DFT results

F-43m ZnS(110) on Fm-3m Mg2Si(110)
functional: r2SCAN+rVV10
separation work: 0.774 J m-2
closest atomic contact across the interface: 2.29 Å
interface dipole: 0.455 eV

Fm3̄m Na₂O(110)/F4̄3m ZnS(110) interface
functional: r2SCAN+rVV10
separation work: 1.51 J m-2
closest atomic contact across the interface: 1.99 Å
interface dipole: -3.30 eV

RhHf₃C₂ [P6₃/mmc, hexagonal]
functional: DFT (r2SCAN)
volume per atom: 14 Å³ per atom

Cmce KO(111) on P63/mmc MoTe2(0001), fit 2
functional: r2SCAN+rVV10 with HSE06 band edges
valence band discontinuity ΔEv (positive if higher in the film): 0.0781 eV
conduction band discontinuity ΔEc (positive if higher in the film): 3.11 eV

P4/nmm Ba₂OTe(001) contacted by Fm3̄m Ag(111)
functional: r2SCAN+rVV10 with HSE06 band edges
remark: this method failed a lab check: a barrier's change between two metals on one substrate
Schottky barrier Φn: 0.653 eV
Schottky barrier Φp: 1.76 eV

Pnma PdGe(011) on P63/mmc InSe(0001)
functional: r2SCAN+rVV10 with HSE06 band edges
remark: this method failed a lab check: a barrier's change between two metals on one substrate
Schottky barrier Φn: -0.113 eV
Schottky barrier Φp: 1.24 eV

P6₃/mcm Hf₅Al₃N(101̄0)/Fd3̄m ZrMo₂(100) interface
functional: r2SCAN+rVV10
separation work: 4.24 J m-2
closest atomic contact across the interface: 2.51 Å
Φ(film) − Φ(substrate): 0.868 eV

C2/c Cu6Sn5(001) on P42/nmc ZrO2(100)
functional: r2SCAN+rVV10
closest atomic contact across the interface: 2.03 Å
interface dipole: 1.44 eV

P4₂/mnm SnO₂(110) covered by Fm3̄m NaBr(100)
functional: r2SCAN+rVV10 with HSE06 band edges
valence band discontinuity ΔEv (positive if higher in the film): 0.581 eV
conduction band discontinuity ΔEc (positive if higher in the film): 3.07 eV

Mg(OH)₂/MoTe₂ bilayer
functional: r2SCAN+rVV10 with HSE06 band edges
remark: this method failed a lab check: barrier for holes
valence band discontinuity ΔEv (positive if higher in the bottom layer): 0.623 eV

P6̄m2 WC(101̄0)/I4̄2m Cu₂HgSiTe₄(001) interface
functional: r2SCAN+rVV10
remark: this method failed a lab check: work of separation
separation work: 0.993 J m-2

Fm3̄m Al(111)/Fm3̄m Ba₂MgWO₆(111) interface, fit 2
functional: r2SCAN+rVV10
remark: this method failed a lab check: work of separation
separation work: 1.11 J m-2

Ti2AlN on InGaAs2(001)
functional: r2SCAN with HSE06 band edges
remark: this method failed a lab check: a barrier's change between two contacts on one III–V crystal; this method failed a lab check: a barrier's change between two nitrides or other such compounds on Si or Ge
Schottky barrier Φn: -0.135 eV
Schottky barrier Φp: 0.654 eV

P4/mmm MnPt(110)/Pnma MoO₃(100) interface
functional: r2SCAN+rVV10
remark: this method failed a lab check: work of separation
separation work: 1.37 J m-2

P-3m1 Nd2O2S(01-11) on P4mm BaTiO3(100)
functional: r2SCAN+rVV10
separation work: 1.75 J m-2
closest atomic contact across the interface: 1.95 Å
interface dipole: -0.794 eV

Ga₀.₉₃₇₅In₀.₀₆₂₅Sb/InAs heterostructure, coherently strained to (001)-oriented InAs
functional: HSE06+SOC
conduction band discontinuity ΔEc (positive if higher in the second layer): -0.845 eV
valence band discontinuity ΔEv (positive if higher in the first layer): 0.628 eV
computed band gap Eg of the first layer: 0.516 eV
computed band gap Eg of the second layer: 0.300 eV